| Compound | Symmetry | System | Theory | Remark | Conduction-band effective mass [mₑ] |
|---|---|---|---|---|---|
| BaGeTe3 | P-1 | - | r2SCAN | doubtful: it relaxed to a cell whose proportions differ from the given one's by over 8% | 0.38 |
| Ba2SiSe2S3 | Cm | - | MVS | doubtful | 0.61 |
| Co2Ge3O8 | C2/m | - | r2SCAN | doubtful | 1.46 |
| ZrSn2PtSe8 | C2 | 2D sheet, 2-layer | r²SCAN+rVV10 | - | 0.83 |
| Sn4Ge4Se5Te3 | Pm | 2D sheet, 2-layer | LDA | doubtful: the cells may differ in a second way, such as a distortion that only some of them made, so their differences needn't come from the stated change | 0.22 |
| BaSrSbCl | R3m | - | rev-vdW-DF2 | doubtful | 0.42 |
| Cd2BiSbAs2O10 | P1 | - | LAK | - | 1.05 |
| ZrSn2S6 | P-31m | - | LDA | - | 0.49 |
| ordered Mg0.5Cd0.5Se | I-42d | - | PBEsol | - | 0.14 |
| WMoSTe3 | P21/m | - | mTASK | doubtful | 0.70 |
| CdI2-type calcium diiodide | P-3m1 | - | HSE06+D3 | - | 0.69 |
| Cu2In2SiGeSe8 | C2 | - | OFR2 | - | 0.17 |